Computed values

The band of the bend of SiH bonded to Ge and two Si (2 modes per cell) at the reacting site after the step SiH4(g) → SiH3* + H* (at the two atoms of one dimer (bare Si and bare Si)) on clean Si0.75Ge0.25(001)-2×1 (2.4 nm² cell) was studied in GGA-PBEsol (remark: not checked against measurements; the product may have lower forms; rough, from few k-points), where its total in-plane IR intensity per cell (both components added) equals 530 km/mol.
gaseous SbF was studied in PBE0-D3(BJ), where its central-atom-to-ligand Sb-F distance equals 1.920 Å, its IAO net atomic charge on the central antimony atom equals 0.58 e and its QTAIM charge on the central Sb equals 0.71 e.
gaseous HOCO (name: hydroxyformyl radical) was studied in r²SCAN-D4//ωB97X-D3(BJ), where its adiabatic ionisation energy equals 8.12 eV.
Ti_6 cluster on TiN(111) with O at 100% of the next-layer N sites (most favorable adsorption geometry found, cluster unreacted with the surface) was studied in r²SCAN+rVV10 (remark: this method missed its lab check; rests on an intact structure that is metastable against reacting with the surface; its magnetic state differs between methods; an idealized termination), where its reaction energy for cluster(N) → cluster(N−1) + isolated adatom, all adsorbed equals -0.97 eV and its ΔE of fission into supported clusters of size 4 and 2 equals -1.07 eV.
the gas-phase reaction Si(NEt2)4 → SiH(NEt2)3 + EtN=CHMe was studied in ωB97M-V//PBE0-D3(BJ) (remark: not checked against measurements), where its enthalpy of activation at 298 K (one step) equals 328.9 kJ/mol, its Gibbs free energy of activation at 298 K and 1 bar (one step) equals 329 kJ/mol, its Gibbs free energy of activation at 500 K and 1 bar (one step) equals 328 kJ/mol and its Gibbs free energy of activation at 700 K and 1 bar (one step) equals 328 kJ/mol.
Within r2SCAN meta-GGA, a Sb-for-S substitution in zinc-blende ZnS (space group #216) (remark: this charge state isn't settled) is found to have a closest antimony–zinc distance, charge state +2 of 2.73 Å and an antimony displacement from the lattice site in the +2 charge state of 0.01 Å.
Within CCSD(T)//ωB97X-D3(BJ), the gas-phase dipolar dissociation e⁻ + Mo(CO)3 → Mo(CO)2⁻ + CO⁺ + e⁻ (remark: not checked against measurements) is found to have a thermochemical threshold Eth(0 K) of 15.09 eV.
Within r²SCAN+rVV10 on r²SCAN geometries, Be_i in a-SiCN:H ([H] = 39 at.%) (for q = 0, averaged over cells with only the lowest-energy site of each counted) (remark: not checked against measurements; the glass is a bond-switching model) is found to have a solution energy relative to bulk Be of -0.25 eV and a dissolution energy with respect to a free Be atom of -4.14 eV.
Within rev-vdW-DF2, cyclo[CH2CH2CH2CH2CH2CH2] adsorbed on Al-terminated Al3Ti(110) (remark: this method missed its lab check) is found to have an adsorption energy E_ads (negative = bound) of -0.41 eV and an E_form using CH4 gas and H2 gas as references of 3.40 eV.
The reaction Si-H* + Si2Cl6 → Si-Si(SiCl3)Cl2* + HCl (ligand exchange on a hydrogen-ended surface; SiCl3 = trichlorosilyl) on Si(100)-(2×1), with one H on each dimer atom (1.18 nm² cell) was studied in r²SCAN+rVV10, where its d_Si-Si (new bond, final state) equals 2.34 Å.
Within ωB97M-V//ωB97X-D3(BJ), the gas-phase dissociative electron attachment e⁻ + MoCl4 → MoCl3⁻ + Cl (remark: not checked against measurements) is found to have a thermochemical threshold Eth(0 K) of 0.78 eV.
An O atom (bonded to 1 In, 1 Ga and 1 Zn at 1.87 to 2.15 Å) in In-Ga-Zn oxide (amorphous, 2:2:1 metal atomic ratio) (quenched sample no. 8, free of defects) was studied in HSE06 on r²SCAN geometries (remark: such values missed their lab check; a learned potential made the glass), where its C_Q (e²qQ/h) of ¹⁷O equals 5.19 MHz.
solid Al3(NMe2)3H6 (molecular crystal, space group P21/c, 4 formula units per primitive cell) was studied in rev-vdW-DF2, where its average Al-N bond distance equals 1.957 Å, its shortest intermolecular H···H distance equals 2.21 Å, its smallest intermolecular C–H separation equals 3.00 Å, its shortest intermolecular C···C distance equals 3.73 Å and its shortest intermolecular Al···Al distance equals 4.34 Å.
Within HSE06 hybrid DFT, a P-for-S substitution in tungstenite (WS2) (space group #194) (remark: may be too deep; not checked against measurements) is found to have a (0/1-) charge transition level above the VBM of 0.12 eV and a (0/1-) charge transition level below the CBM of 1.47 eV.
Within r²SCAN ΔSCF, a defect pair of a vacant N site and an O antisite on the N site in sinoite (Si2N2O) (charge -2, atom: O with 2 Si at 1.64 to 1.71 Å, part of the defect) (remark: such values missed their lab check) is found to have an O 1s core-electron binding energy shift (ΔCEBE) relative to the pristine lattice of -3.05 eV, an initial-state contribution to the O 1s core-level shift relative to the perfect crystal of -2.47 eV and a final-state contribution to the O 1s core-level shift relative to the perfect crystal of -0.58 eV.
the reaction Hf(O)H2(g) + e⁻ → HfH2⁺(g) + O(g) + 2e⁻ was studied in CCSD(T)//ωB97X-D3(BJ) (remark: not checked against measurements), where its thermochemical threshold Eth(0 K) equals 14.99 eV.
Within r²SCAN+rVV10, adsorbed F atom on amorphous Ta2O5 (4.7 OH/nm²) (coverage of 0.79 nm⁻²) (remark: not checked against measurements; one small patch, and a learned potential made the glass; the surface is metastable, as it has a lower form) is found to have an adsorption energy (negative if bound) of -2.49 eV and an E(adsorbate/surface) − E(surface) − ½E(F2) of -1.62 eV.
gaseous MnO2F (name: fluorodioxomanganese) was studied in PBE0-D3(BJ)//ωB97X-D3(BJ) (remark: the singlet is spin-contaminated, so the true gap is probably about twice this; a ground state's spin is unsure), where its ΔE_elec(singlet − triplet) equals 0.35 eV.
Within r²SCAN+rVV10 on rescaled r²SCAN geometries, He at a vacancy trap site in cubic Cu (space group #225) (He with 12 Cu in its coordination shell, energy to create the vacancy included, uptake from He gas) (remark: not checked against measurements) is found to have a dissolution energy neglecting zero-point vibrations of 2.83 eV and a solution energy E_sol with r²SCAN ZPE of 2.90 eV.
Within r²SCAN+rVV10, w-CdS with a 180° domain wall on (31-40) (IDB*-type boundary kinked every 3½ cells, advancing by displacement of its kinks, biaxially strained by -3% in the plane normal to the polar axis) is found to have a mean Cd bond length in the bulk-like region of a domain of 2.510 Å, an average cadmium bond length at the domain wall of 2.506 Å and a mean Cd bond length at the transition state for domain-wall motion of 2.503 Å.
The reaction PH2(tBu) → PH2* + tBu* (opening one of the surface's Si-O bonds; PH2(tBu) = (tert-butyl)phosphine) on dried amorphous SiO2 surface exposing strained Si sites (free OH density 1.4 nm⁻²) (A = 1.45 nm², P = 10 Pa) was studied in transition-state theory on r²SCAN+rVV10 (remark: this method missed its lab check on sticking probabilities; one patch of a glass that a learned potential made; the product can fall back, so it assumes a further step that takes 1 s; the slab has a lower form; with estimated vibrations), where its log10(net TOF / s⁻¹) at 150 °C, without competing reactions equals -9.5, its log10(net TOF / s⁻¹) at 250 °C, without competing reactions equals -7.4, its log10(net TOF / s⁻¹) at 350 °C, without competing reactions equals -7.9 and its log10(net TOF / s⁻¹) at 450 °C, without competing reactions equals -8.6.
Within DD-RSH-CAM, Ge on In's site in bixbyite In2O3 (space group Ia-3) (on the 8a site with 6 O neighbours at a mean 2.18 Å) (remark: a further charge may be stable; this method missed its lab check) is found to have a highest stable charge state of 1 e and a q_min (lowest stable charge state) of 0.00 e.
the aqueous conversion of [BiCl3(H2O)3] (octahedral, singlet) to [BiCl3(H2O)] (seesaw, singlet) (reaction balanced with liquid water) was studied in LC-ωPBE-D3(BJ)/SMD//B3LYP-D4 with no outer waters (remark: not checked against measurements), where its ΔG°(25 °C) equals -15.4 kJ/mol.
Within RPBE, tetragonal MoSi2 (space group #139) (C11b-type, stress-relaxed (110)[1-11] shear, constant hydrostatic P = 4 GPa, stress and strain referenced to the unsheared crystal at P) is found to have a τ_true(γ = 21%) of 27.8 GPa, a τ_true(γ = 24.5%) of 28.8 GPa, a τ_true(γ = 28%) of 28.4 GPa and a τ_true(γ = 31.5%) of 26.3 GPa.
Within HSE06-D3//r²SCAN+rVV10, InMe3 adsorbed on Ge(100)-(2×1), with one H on each dimer atom (coverage 0.78 per nm², reacted: split into InC2H6 (on Ge) and CH3 (on Ge), 1 In-C bond opened) (remark: not checked against measurements; other products may be lower) is found to have a reactive adsorption energy relative to the gas-phase molecule (negative = exothermic) of -1.03 eV.
the reaction RuO2(OH)(g) + e⁻ → RuO(OH)⁺(g) + O(g) + 2e⁻ was studied in PBE0-D3(BJ)//ωB97X-D3(BJ) (remark: not checked against measurements), where its thermochemical threshold Eth(0 K) equals 13.08 eV.
Within HSE06 on r²SCAN geometries, an In atom (bonded to 5 O at 2.08 to 2.30 Å) in In-Ga-Zn oxide (amorphous, 1:3:2 metal atomic ratio) (quenched sample no. 7, free of defects) (remark: such values missed their lab check, which had only other elements; a learned potential made the glass) is found to have a ¹¹⁵In nuclear quadrupole coupling constant (C_Q) of 182 MHz.
the RhCl(PF3)2* → RhCl(PF3)* + PF3* step on Si-terminated RhSi(011), MnP prototype, with b < a < c was studied in rev-vdW-DF2 (remark: this method puts whole depositions too far uphill), where its energy of reaction with all species adsorbed separately equals 0.13 eV.
Within r2SCAN meta-GGA, HfO2 in the orthorhombic Pbcn structure with 3.12% Ba on the cation sublattice and 1.56% charge-compensating vacancies on the O sublattice (epitaxially strained to the (001) plane of the polar phase at -3% biaxial strain, in its own lowest-energy orientation, single Hf31BaO63 SQS) (remark: not checked against measurements) is found to have a relative energy with respect to the ferroelectric Pca2_1 film of -33.6 meV per formula unit.
An In atom (bonded to 6 O; 3.08 Å from the defect) at interstitial H (charge -1; as a hydroxyl; nearest metals Ga at 2.4 Å, Zn at 2.5 Å, Zn at 2.5 Å, In at 2.6 Å and In at 3.1 Å) in reduced-density amorphous InGaZnO4 (ρ = 5.24 g cm⁻³) was studied in LAK on r²SCAN geometries (remark: such values missed their lab check, which had only other elements; a learned potential made the glass; metals trap two of the electrons, and in HSE06 such forms are almost never as stable as charge +1; includes a lasting rearrangement of the glass), where its ¹¹⁵In nuclear quadrupole coupling constant (C_Q) equals -182 MHz.
Within harmonic transition-state theory on rev-vdW-DF2, CH3C(O)NCH(ads) → CH3C(O)NC(ads) + H(ads) on the Rh(111) surface (remark: this method missed its lab check on barriers; the saddle has no imaginary mode on a rigid slab) is found to have a decadic logarithm of the forward rate coefficient in s⁻¹ at 200 °C of 9.4, a decadic logarithm of the forward rate coefficient in s⁻¹ at 300 °C of 10.2, a decadic logarithm of the forward rate coefficient in s⁻¹ at 400 °C of 10.7 and a 300 °C reverse rate constant per site at unit coverages, log10(k/s⁻¹) of 5.6.
hydrolysis of the Si–Ge bond in the SiGe cluster model Si(GeH3)F2-GeH3 by H2O in aqueous solution (extra explicit H2O: 3, medium: pure water, mechanism: associative) was studied in ωB97M-V/SMD//B3LYP-D4 (remark: this method missed its lab check; ωB97M-V's barriers for Ge and SiGe are far above those from measured etch rates), where its gas-phase electronic contribution to ΔG‡ at 25 °C equals 93.7 kJ/mol, its continuum solvation contribution to the Gibbs energy of activation at 25 °C equals -76.7 kJ/mol, its ZPE part of the Gibbs barrier (25 °C) equals 1.3 kJ/mol, its thermal enthalpy term in the activation free energy at 25 °C equals -0.5 kJ/mol and its entropy correction (-TΔS) to the Gibbs activation energy at 25 °C equals 44.2 kJ/mol.